Simulation summary

Calculations on Nb5Ge3B (P63/mcm) (r2SCAN structure) with HSE06 + Boltzmann transport with a constant mean free path (remark: the same calculation in r2SCAN missed its lab check; a component's sign depends on the scattering that is assumed) yield an ordinary Hall effect (OHE) coefficient in a weak a-axis magnetic field at 295 K (negative for electrons) of -1.08 ×10⁻¹⁰ m³/C, a low-field ordinary Hall coefficient R_H at 295 K for B ∥ c of 2.47 ×10⁻¹⁰ m³/C and an ordinary ⟨R_H⟩ (295 K, B → 0, orientation average) of 0.101 ×10⁻¹⁰ m³/C.
Calculations on MoO2Cl2 adsorbed on a full inhibitor layer of bis(dimethylamino)dimethylsilane (bound by SiMe2(NMe2)2 + H* → SiC4H12N* + C2H7N; 3.1 per nm²) on amorphous Ta2O5 surface with an OH density of 4.7 nm⁻² (1.27 nm² supercell) with transition-state theory on optB88-vdW//r2SCAN+rVV10 (remark: not checked against measurements; one patch of a glass that a learned potential made; the slab has a lower form; with estimated vibrations) yield an activation energy for molecular desorption from the Arrhenius equation at 400 °C of 0.90 eV, a decadic logarithm of the molecular desorption rate constant in s⁻¹ at 250 °C of 9.4, a decadic logarithm of the molecular desorption rate constant in s⁻¹ at 400 °C of 11.4 and a decadic logarithm of the molecular desorption rate constant in s⁻¹ at 550 °C of 12.6.
With scalar-relativistic PBE0, we obtain for the iron–selenium neutral-atom pair in isolation (lowest state found, impact parameter b = 0, vs. E_cm) (remark: not checked against measurements) a distance of closest approach at 1 eV of 1.670 angstrom, a distance of closest approach at 3 eV of 1.601 angstrom, a distance of closest approach at 10 eV of 1.454 angstrom, a distance of closest approach at 30 eV of 1.254 angstrom, a distance of closest approach at 100 eV of 1.005 angstrom and a distance of closest approach at 300 eV of 0.787 angstrom.
Calculations on BaAg2 (P6/mmm) (relaxed using the r2SCAN functional) with r2SCAN with spin–orbit coupling + Boltzmann transport with a constant mean free path (remark: not checked against measurements) yield a transverse Lorentz-force magnetoresistance Δρ/ρ (mean over three axes, B × MFP = 100 T nm) of 1.1 %, a transverse Lorentz-force magnetoresistance Δρ/ρ (mean over three axes, B × MFP = 1000 T nm) of 44 %, an orbital Δρ/ρ (B ∥ I, three-axis average, Bℓ = 100 T nm) of 0.68 % and an orbital Δρ/ρ (B ∥ I, three-axis average, Bℓ = 1000 T nm) of 13 %.
Calculations on trimethylaluminium adsorbed on a full inhibitor layer of bis(dimethylamino)dimethylsilane (bound by SiMe2(NMe2)2 + H* → SiC4H12N* + C2H7N; 1.8 per nm²), less one molecule per cell, on amorphous Al2O3 surface with an OH density of 7.2 nm⁻² (1.11 nm² supercell) with transition-state theory on HSE06-D3(BJ)//r2SCAN+rVV10 (remark: not checked against measurements; one patch of a glass that a learned potential made; the slab has a lower form; with estimated vibrations) yield an activation energy for molecular desorption from the Arrhenius equation at 250 °C of 1.80 eV, a decadic logarithm of the molecular desorption rate constant in s⁻¹ at 150 °C of -2.0, a decadic logarithm of the molecular desorption rate constant in s⁻¹ at 250 °C of 2.1 and a decadic logarithm of the molecular desorption rate constant in s⁻¹ at 350 °C of 4.9.
Calculations on SiOCH(CH3)2 adsorbed on Si/Ti-terminated C54-TiSi2(131) (axes a < b < c) with rev-vdW-DF2 yield a minimum adsorbate–surface O–Ti distance of 2.03 angstrom, a shortest Si-Si bond length at the adsorbate/surface interface of 2.41 angstrom, a minimum adsorbate–surface Si–Ti distance of 2.75 angstrom, a d(C–C) in the adsorbate of 1.52 angstrom, an adsorbate C–O bond length of 1.47 angstrom and an adsorbate O–Si bond length of 1.84 angstrom.
With rev-vdW-DF2, we obtain for the net deposition reaction TaBr5 (g) + 9⁄2 SiH3CH3 (g) -> TaSi2 (s) + 5⁄2 SiBr2 (g) + 27⁄4 H2 (g) + 9⁄2 CH3 (g) (remark: this method missed its lab check, putting depositions too far uphill) an electronic reaction energy ΔE_r of 11.55 eV, a reaction free energy at 200 °C with each gas at 1 bar of 5.57 eV, a reaction free energy at 300 °C with each gas at 1 bar of 4.50 eV and a reaction free energy at 400 °C with each gas at 1 bar of 3.41 eV.
Calculations on the midpoint of the 1/6[11-2](111) slip path in a random fcc Cu0.917Ni0.083 alloy (without solute segregation) with r2SCAN (remark: rough) yield an increase in separation across the fault, along the fault normal of 0.06 angstrom.
With PBEsol on rescaled r2SCAN geometries, we obtain for B trapped at a vacancy in Mo (Im-3m) (B in 13-fold Mo coordination) (remark: not checked against measurements) a ZPE-uncorrected E_bind(B_i–vacancy) with attraction taken as positive of 2.74 eV and an E_b(B–vacancy) for interstitial B (positive = bound, incl. r²SCAN ZPE) of 2.83 eV.
Calculations on the gas-phase F-loss channel [C2F5Cl]⁺ → [CF2ClCF2]⁺ + F (parent molecule: chloropentafluoroethane) with ωB97M-V//ωB97X-D3(BJ) (remark: not checked against measurements) yield a dissociation energy D_0 of 2.30 eV.
With transition-state theory with Eckart tunneling on PBE0-D3(BJ)//ωB97X-D3(BJ), we obtain for the gas-phase reaction Hf(CH3)2Cp2 + SiH3NHSiH3 → Hf(N(SiH3)2)(CH3)Cp2 + CH4 (second reactant: a molecular model of an imide bridge; surface modeled: silicon nitride) (remark: not checked against measurements) a log10 of the high-pressure-limit rate constant (cm³ molecule⁻¹ s⁻¹) at 100 °C of -24.5, a log10 of the high-pressure-limit rate constant (cm³ molecule⁻¹ s⁻¹) at 200 °C of -23.1, a log10 of the high-pressure-limit rate constant (cm³ molecule⁻¹ s⁻¹) at 300 °C of -22.1 and a log10 of the high-pressure-limit rate constant (cm³ molecule⁻¹ s⁻¹) at 400 °C of -21.3.
With r2SCAN+rVV10, we obtain for the etch step (*O)2Si(CH3)2 + H2O(g) → (*O)Si(CH3)2(OH) + *OH (H2O breaking the Si-O back bond) on a-SiO2 with a surface Si-CH3 concentration of 4.1 × 10¹⁴ cm⁻² (cleavage of the 1.64 Å bond of the Si initially coordinated by O at 1.64 and 1.65 Å and C at 1.84 and 1.85 Å, cell area 1.45 nm²) (remark: may include the release of crowding strain; one patch of a glass that a learned potential made; one site of one small amorphous model; charges from the smooth valence density) an overall Bader (AIM) charge on the atoms of gas-phase origin with the products adsorbed on the surface of -0.12 e.